{"compound": "TlYGeBr6", "space_group": "P312", "method": "HSE06", "theoretical band gap [eV]": 3.91}